DFT results

1. supported In_4 cluster on a single layer of WSe2, adsorption only, no surface reaction: HSE06+D3(BJ)//r2SCAN+rVV10 (remark: the same calculation in r2SCAN+rVV10 missed its lab check; the program warned about an electronic state) energy of the heaped or upright form less the flat-lying form 0.74 eV
2. a 5-atom Sn cluster on α-cristobalite SiO2(101) with 4.9 single silanols per nm², unreacted with the surface: r2SCAN+rVV10 (remark: this method missed its lab check; the flat form isn't level) energy of the heaped or upright form less the flat-lying form -0.48 eV
3. Ru_4 cluster on the bare WC(0001) surface with W as the outermost layer, adsorption only, no surface reaction: DFT-PBEsol (remark: the same calculation in r2SCAN+rVV10 missed its lab check; a larger cell may hold a lower, longer shape) energy of the heaped or upright form less the flat-lying form 2.67 eV
4. a 6-atom Ag cluster on monolayer h-BN, unreacted with the surface: HSE06+D3(BJ)//r2SCAN+rVV10 (remark: the same calculation in r2SCAN+rVV10 missed its lab check) energy of the heaped or upright form less the flat-lying form 0.18 eV
5. supported W_2 cluster on 1L PtSe2 (1T polytype), adsorption only, no surface reaction: DFT-PBEsol (remark: the same calculation in r2SCAN+rVV10 missed its lab check; rests on an intact structure that is metastable against reacting with the surface; the flat form isn't level) energy of the heaped or upright form less the flat-lying form 0.45 eV
6. Ag ad-cluster of 6 atoms on Pt(111), adsorption only, no surface reaction: RPBE (remark: the same calculation in r2SCAN+rVV10 missed its lab check) energy of the heaped or upright form less the flat-lying form 0.48 eV
7. supported Mo_4 cluster on a single layer of MoTe2, adsorption only, no surface reaction: r2SCAN+rVV10 (remark: this method missed its lab check; the program warned about an electronic state) energy of the heaped or upright form less the flat-lying form -0.39 eV
8. supported Al_6 cluster on bare TiN(100), adsorption only, no surface reaction: DFT-PBEsol (remark: the same calculation in r2SCAN+rVV10 missed its lab check) energy of the heaped or upright form less the flat-lying form 0.71 eV
9. supported Ir_4 cluster on bare AlN(10-10), adsorption only, no surface reaction: r2SCAN+rVV10 (remark: this method missed its lab check; a larger cell may hold a lower, longer shape; the flat form isn't level) energy of the heaped or upright form less the flat-lying form 0.63 eV
10. Cu_6 cluster on the clean α-MoO3(010) surface, adsorption only, no surface reaction: HSE06+D3(BJ)//r2SCAN+rVV10 (remark: the same calculation in r2SCAN+rVV10 missed its lab check; may include a change of the surface itself; the program warned about an electronic state) energy of the heaped or upright form less the flat-lying form -0.10 eV
11. a 6-atom Mo cluster on Ag(111), unreacted with the surface: RPBE (remark: the same calculation in r2SCAN+rVV10 missed its lab check; rests on an intact structure that is metastable against reacting with the surface) energy of the heaped or upright form less the flat-lying form -0.24 eV
12. Co ad-cluster of 5 atoms on Cu(100), adsorption only, no surface reaction: r2SCAN+rVV10 (remark: this method missed its lab check) energy of the heaped or upright form less the flat-lying form 0.25 eV
13. Ti ad-cluster of 6 atoms on Al(111), adsorption only, no surface reaction: RPBE (remark: the same calculation in r2SCAN+rVV10 missed its lab check; a larger cell may hold a lower, longer shape; rests on an intact structure that is metastable against reacting with the surface) energy of the heaped or upright form less the flat-lying form 0.39 eV
14. a 2-atom Ag cluster on θ-TaN(0001), with a full layer of NH in the places of the next N, unreacted with the surface: r2SCAN+rVV10 (remark: this method missed its lab check; the program warned about an electronic state; the slab's magnetism may be an artefact; an idealized termination) energy of the heaped or upright form less the flat-lying form -0.32 eV
15. Co ad-cluster of 5 atoms on Ta(110), adsorption only, no surface reaction: RPBE (remark: the same calculation in r2SCAN+rVV10 missed its lab check; its magnetic state differs between methods) energy of the heaped or upright form less the flat-lying form 1.15 eV
16. a 2-atom Ta cluster on bare α-Al2O3(0001), unreacted with the surface: rev-vdW-DF2 (remark: the same calculation in r2SCAN+rVV10 missed its lab check) energy of the heaped or upright form less the flat-lying form 0.77 eV
17. a 6-atom Co cluster on Mo(110), unreacted with the surface: RPBE (remark: the same calculation in r2SCAN+rVV10 missed its lab check; its magnetic state differs between methods) energy of the heaped or upright form less the flat-lying form 0.71 eV
18. supported Mo_4 cluster on a single layer of WS2, adsorption only, no surface reaction: DFT-PBEsol (remark: the same calculation in r2SCAN+rVV10 missed its lab check; the flat form isn't level) energy of the heaped or upright form less the flat-lying form -0.71 eV
19. 6-atom iridium cluster on the (111) surface of iridium, adsorption only, no surface reaction: DFT-PBEsol (remark: the same calculation in r2SCAN+rVV10 missed its lab check) energy of the heaped or upright form less the flat-lying form 1.07 eV
20. supported Ru_4 cluster on bare TaC(100), adsorption only, no surface reaction: DFT-PBEsol (remark: the same calculation in r2SCAN+rVV10 missed its lab check; its magnetic state differs between methods) energy of the heaped or upright form less the flat-lying form 1.18 eV
21. supported Mn_2 cluster on a single layer of MoS2, adsorption only, no surface reaction: HSE06+D3(BJ)//r2SCAN+rVV10 (remark: the same calculation in r2SCAN+rVV10 missed its lab check; rests on an intact structure that is metastable against reacting with the surface) energy of the heaped or upright form less the flat-lying form 0.74 eV
22. a 4-atom Sb cluster on Si(111), with one H on each top Si atom, unreacted with the surface: r2SCAN+rVV10 (remark: this method missed its lab check; the flat form isn't level) energy of the heaped or upright form less the flat-lying form -1.67 eV
23. 2-atom Au cluster on clean Ge(100), p(2×2) asymmetric-dimer reconstruction, adsorption only, no surface reaction: rev-vdW-DF2 (remark: the same calculation in r2SCAN+rVV10 missed its lab check; may include a change of the surface itself) energy of the heaped or upright form less the flat-lying form 1.59 eV
24. supported In_5 cluster on bare ZrN(100), adsorption only, no surface reaction: DFT-PBEsol (remark: the same calculation in r2SCAN+rVV10 missed its lab check) energy of the heaped or upright form less the flat-lying form 0.38 eV